HfNbCPb (P-3m1) | PET-OMAD-S (machine-learned potential) | lowest optical phonon at the zone centre (negative if imaginary) 43.17 cm⁻¹
A15 Ti<sub>3</sub>Ir, ε_[110] = +2.25%, uniaxial | revTPSS (remark: doubtful: the cells may differ in a second way, such as a distortion that only some of them made, so their differences needn't come from the stated change) | density of states within about 0.2 eV of the Fermi level 1.200 states/eV per atom
Ag9Cu (C2/m), at 8 GPa | optPBE-vdW | density of states within about 0.2 eV of the Fermi level 0.241 states/eV per atom
BaBi<sub>2</sub>Se<sub>6</sub> (#162) | DFT-HSE06 (remark: doubtful) | density of states within about 0.2 eV of the Fermi level 0.249 states/eV per atom
PbGe<sub>8</sub>C (#160) | MACE-MPA-0 (machine-learned potential) | shear modulus (Hill average) 21.29 GPa | Young's modulus (Hill average) 56.79 GPa | elastic constant C11 89.16 GPa | elastic constant C12 38.78 GPa | elastic constant C13 39.71 GPa | elastic constant C33 98.71 GPa
C<sub>2</sub>N<sub>2</sub>Te<sub>2</sub>Se (#62), P = 1 GPa | r²SCAN+D4+SOC | theoretical smallest direct gap 1.336 eV
WSSe (Pm), +2.25% uniaxial strain along [001], other dimensions held | r²SCAN+D3(BJ) | mean distance to the nearest neighbour 2.447 Å | shortest distance from S to its first shell of neighbours 2.399 Å | longest distance from S to its first shell of neighbours 2.420 Å
Cd<sub>4</sub>Zn<sub>2</sub>S<sub>3</sub>Te<sub>3</sub> (#8), under biaxial strain of -1% in the (001) plane | DFT-r2SCAN | energy relative to the unstrained cell 1.960 meV/atom | mean in-plane stress, positive in tension -1.009 GPa
C<sub>2</sub>Br<sub>3</sub>N (#14), P = 1.5 GPa | r²SCAN+D3(BJ) (remark: doubtful) | hole mass (harmonic mean over directions) 2.756 m_e
Pb<sub>4</sub>ZnS<sub>4</sub>Se (#160) | DFT-r2SCAN | hole mass (harmonic mean over directions) 0.772 m_e
Ga2Sc3N5 (C2/m) | SevenNet-l3i5 (machine-learned potential) | bulk modulus 208 GPa
Co<sub>4</sub>Pd<sub>3</sub>Ni<sub>3</sub> (#156), ε_[11-20] = +2%, uniaxial | HISS | net moment 1.2 μB/atom